GGA-PBE predicts that cubic LiMgPdCd (F-43m) has a density of 6.032 g/cm³, a mean distance to the nearest neighbour of 2.817 Å, a lattice constant a of 6.506 Å and a mean distance from the Cd site to its 8 nearest neighbours of 2.817 Å.

rev-vdW-DF2 predicts that hexagonal BeCu2SiC2 (P-6m2) has a density of 4.918 g/cm³, a mean distance to the nearest neighbour of 1.966 Å, a lattice constant a of 3.112 Å, a lattice constant c of 7.577 Å and a mean distance from the Cu site to its 6 nearest neighbours of 2.303 Å.